First-principles data

* ZrHf$_2$C$_2$N (space group P3m1, #156), hafnium-site niobium (next to 3 C and 3 N), 1 in every 8 substituted: PBEsol+DMFT long-time d-shell moment in the paramagnet (maximum over sites) 0.060 Bohr magnetons, maximum equal-time d-shell moment 1.639 Bohr magnetons
* CoPdO$_2$ delafossite: PBEsol+DMFT long-time d-shell moment in the paramagnet (maximum over sites) 0.091 Bohr magnetons, maximum equal-time d-shell moment 1.032 Bohr magnetons, mass enhancement m*/m 1.245
* CuIr$_8$ (space group I4/mmm, #139): PBEsol+DMFT long-time d-shell moment in the paramagnet (maximum over sites) 0.013 Bohr magnetons, maximum equal-time d-shell moment 0.408 Bohr magnetons, mass enhancement m*/m 1.001
* VN (vanadium nitride) (space group I4$_1$md, #109), (110)-oriented surface, film 4.7 angstroms in thickness: PBEsol+DMFT long-time d-shell moment in the paramagnet (maximum over sites) 0.439 Bohr magnetons, maximum equal-time d-shell moment 1.755 Bohr magnetons
* AlCuAuMn(110) surface (space group F$\bar{4}$3m, #216), film 4.3 angstroms in thickness: PBEsol+DMFT long-time d-shell moment in the paramagnet (maximum over sites) 3.878 Bohr magnetons, maximum equal-time d-shell moment 3.951 Bohr magnetons
* NiBa$_2$SbO$_6$ (space group Fm$\bar{3}$m, #225): PBEsol+DMFT long-time d-shell moment in the paramagnet (maximum over sites) 0.698 Bohr magnetons, maximum equal-time d-shell moment 1.407 Bohr magnetons
* B11 AuTi(100) surface (space group P4/nmm, #129), film 5.0 angstroms in thickness: PBEsol+DMFT long-time d-shell moment in the paramagnet (maximum over sites) 0.680 Bohr magnetons, maximum equal-time d-shell moment 1.794 Bohr magnetons, mass enhancement m*/m 1.481
* shandite-type In$_2$Ni$_3$Se$_2$, nickel-site aluminum, 1 in every 12 substituted: PBEsol+DMFT long-time d-shell moment in the paramagnet (maximum over sites) 0.085 Bohr magnetons, maximum equal-time d-shell moment 0.984 Bohr magnetons
* Mn$_4$WNb (space group P$\bar{3}$m1, #164): PBEsol+DMFT long-time d-shell moment in the paramagnet (maximum over sites) 0.588 Bohr magnetons, maximum equal-time d-shell moment 2.094 Bohr magnetons, mass enhancement m*/m 1.440
* VMgO$_2$ (space group C2/m, #12), magnesium-site strontium, 1 in every 8 substituted: PBEsol+DMFT long-time d-shell moment in the paramagnet (maximum over sites) 2.897 Bohr magnetons, maximum equal-time d-shell moment 2.973 Bohr magnetons
* Ti$_4$Hf$_4$C$_5$ (space group R3m, #160), titanium-site molybdenum (3-fold site), 25% Mo doping: PBEsol+DMFT long-time d-shell moment in the paramagnet (maximum over sites) 0.091 Bohr magnetons, maximum equal-time d-shell moment 1.771 Bohr magnetons
* Pd$_5$Pt$_2$Fe$_2$(001) surface (space group C2/m, #12), film 7.8 angstroms in thickness: PBEsol+DMFT long-time d-shell moment in the paramagnet (maximum over sites) 3.041 Bohr magnetons, maximum equal-time d-shell moment 3.147 Bohr magnetons
* AlOs, thin film exposing the (110) face, ~11 Å thick, outermost Os replaced by Fe: PBEsol+DMFT long-time d-shell moment in the paramagnet (maximum over sites) 2.002 Bohr magnetons, maximum equal-time d-shell moment 2.373 Bohr magnetons
* NbTaY$_2$Si$_2$ (space group P$\bar{4}$m2, #115): PBEsol+DMFT long-time d-shell moment in the paramagnet (maximum over sites) 0.118 Bohr magnetons, maximum equal-time d-shell moment 1.712 Bohr magnetons
* CoCaLiH$_6$ (space group F$\bar{4}$3m, #216): PBEsol+DMFT long-time d-shell moment in the paramagnet (maximum over sites) 0.040 Bohr magnetons, maximum equal-time d-shell moment 1.183 Bohr magnetons
* Fe5Al2Si (space group Fmmm), Ge substituting for Al, 1 in 8: PBEsol+DMFT long-time d-shell moment in the paramagnet (maximum over sites) 2.111 Bohr magnetons, maximum equal-time d-shell moment 2.458 Bohr magnetons
* MgRu4FeGa2 (space group P4/mmm), neutral Mg-on-Ga antisite (14-fold site), 32-atom cell: PBEsol+DMFT (remark: not the ground state) long-time d-shell moment in the paramagnet (maximum over sites) 2.322 Bohr magnetons, maximum equal-time d-shell moment 2.630 Bohr magnetons
* PbSn$_3$Mn$_2$ (space group Fmm2, #42): PBEsol+DMFT long-time d-shell moment in the paramagnet (maximum over sites) 2.510 Bohr magnetons, maximum equal-time d-shell moment 2.956 Bohr magnetons
* Al$_2$CoMn$_2$B$_2$(100) surface (space group Cmmm, #65), film 5.7 angstroms in thickness: PBEsol+DMFT long-time d-shell moment in the paramagnet (maximum over sites) 2.666 Bohr magnetons, maximum equal-time d-shell moment 3.050 Bohr magnetons
* Al$_8$Ru(110) surface (space group I4/mmm, #139), film 11.9 angstroms in thickness: PBEsol+DMFT long-time d-shell moment in the paramagnet (maximum over sites) 0.044 Bohr magnetons, maximum equal-time d-shell moment 1.407 Bohr magnetons, mass enhancement m*/m 1.028
* PtRuBaO$_6$ (space group P312, #149), neutral oxygen self-interstitial, 27-atom supercell: PBEsol+DMFT long-time d-shell moment in the paramagnet (maximum over sites) 1.905 Bohr magnetons, maximum equal-time d-shell moment 2.359 Bohr magnetons
* W$_3$Ta$_4$Ti$_4$ (space group C2/m, #12): PBEsol+DMFT long-time d-shell moment in the paramagnet (maximum over sites) 0.187 Bohr magnetons, maximum equal-time d-shell moment 1.641 Bohr magnetons, mass enhancement m*/m 1.096
* MnAg$_7$ (space group P$\bar{1}$, #2): PBEsol+DMFT long-time d-shell moment in the paramagnet (maximum over sites) 3.844 Bohr magnetons, maximum equal-time d-shell moment 3.911 Bohr magnetons
* Al$_2$Co$_8$MoNb (space group P3m1, #156), neutral vacant cobalt site (site 1 of 4), 36-atom supercell: PBEsol+DMFT long-time d-shell moment in the paramagnet (maximum over sites) 0.755 Bohr magnetons, maximum equal-time d-shell moment 1.829 Bohr magnetons
* W$_5$VN$_6$ (space group P$\bar{6}$m2, #187): PBEsol+DMFT long-time d-shell moment in the paramagnet (maximum over sites) 0.154 Bohr magnetons, maximum equal-time d-shell moment 1.727 Bohr magnetons
* TaIrCoAl (space group R3m), neutral Co-on-Ir antisite, 32-atom cell: PBEsol+DMFT long-time d-shell moment in the paramagnet (maximum over sites) 1.577 Bohr magnetons, maximum equal-time d-shell moment 1.880 Bohr magnetons
* Nb$_4$BaO$_6$ (space group Cmmm, #65): PBEsol+DMFT long-time d-shell moment in the paramagnet (maximum over sites) 0.126 Bohr magnetons, maximum equal-time d-shell moment 1.545 Bohr magnetons
* Co$_2$Fe$_2$Mn (space group P3m1, #156), cobalt-site aluminum (site 4 of 4), 6.25% Al doping: PBEsol+DMFT long-time d-shell moment in the paramagnet (maximum over sites) 0.787 Bohr magnetons, maximum equal-time d-shell moment 2.158 Bohr magnetons
* Co$_2$Fe (space group R3m, #160), cobalt-site aluminum (16-fold site), 1 in every 16 substituted: PBEsol+DMFT long-time d-shell moment in the paramagnet (maximum over sites) 2.429 Bohr magnetons, maximum equal-time d-shell moment 2.717 Bohr magnetons
* CoPtCuAl5 (space group P4mm): PBEsol+DMFT long-time d-shell moment in the paramagnet (maximum over sites) 0.292 Bohr magnetons, maximum equal-time d-shell moment 1.308 Bohr magnetons, mass enhancement m*/m 1.256
* CrMn2Pt (space group P4/mmm), Cu substituting for Mn, 25% Cu: PBEsol+DMFT long-time d-shell moment in the paramagnet (maximum over sites) 3.271 Bohr magnetons, maximum equal-time d-shell moment 3.586 Bohr magnetons
* Nb$_3$TiS$_6$ (space group P6$_3$22, #182): PBEsol+DMFT long-time d-shell moment in the paramagnet (maximum over sites) 0.929 Bohr magnetons, maximum equal-time d-shell moment 1.659 Bohr magnetons